Crystal & Space group & Functional & Compression modulus [GPa] \\
\hline
Pb3CdZn2O6(OH)6 & P21/c & r2SCAN+rVV10 & 131 \\